Simulation summary

formula; symmetry; lab value; functional; energy of formation [eV/atom]
manganese rhodium arsenide (MnRhAs); P4/nmm; -; DFT (r2SCAN); -0.35
rubidium calcium zinc arsenide (Rb2CaZnAs2); Ibam; -; r2SCAN+rVV10; -0.77
yttrium ruthenium antimonide (YRu4Sb12); Im-3; -; DFT (r2SCAN); -0.33
sodium thallium bismuth bromide (Na2TlBiBr6); R3; -; r2SCAN+rVV10; -1.22
CaZrO3; R-3c; CaZrO3 (Pnma): formation enthalpy = -1765.2 kJ/mol, or -3.6591 eV/atom (298 K); DFT (r2SCAN); -3.56
V-Mo compound V13Mo2; P-1; -; DFT (r2SCAN); -0.05
Ba4GeSb4; P42/nmc; -; r2SCAN+rVV10; -1.06
holmium ruthenium boride (HoRuB4); Pbam; -; DFT (r2SCAN); -0.71
Ca-Zn-Ga compound Ca3Zn4Ga2; C2/m; -; DFT (r2SCAN); -0.35
Ca-Au-Zn-Ga compound Ca2AuZn4Ga3; P-4m2; -; DFT (r2SCAN); -0.41
Ni2Pt8Zn; C2/m; -; DFT (r2SCAN); -0.18
KScSn2Cl8; P-1; -; r2SCAN+rVV10; -1.81
Ca2Pt4Ge3Si; P-4m2; -; DFT (r2SCAN); -0.87
Ba-In-Bi compound Ba3InBi3; P6_3/m; -; r2SCAN+rVV10; -0.90
titanium chromium silicide (TiCrSi); Pnma; -; DFT (r2SCAN); -0.54
BaLaZnNbO6; P1; -; DFT (r2SCAN); -3.00
Sc4SnBiN2; P-6m2; -; DFT (r2SCAN); -1.34
Ra4Mn3CmO12; R-3m; -; r2SCAN+U; -2.63
Rh-Pt-Bi compound RhPtBi6; C2/m; -; r2SCAN+rVV10; -0.16
Ti-Au-Al compound Ti6AuAl5; P2/m; -; DFT (r2SCAN); -0.48
Sc2RuIrGa4; Amm2; -; DFT (r2SCAN); -0.67
Nb-V-Mo compound Nb6VMo5; Immm; -; DFT (r2SCAN); -0.11
chromium cobalt indium carbide (CrCo2InC); P4/mmm; -; DFT (r2SCAN); 0.10
cubic double perovskite Ba2LuOsO6; -; -; DFT (r2SCAN); -2.78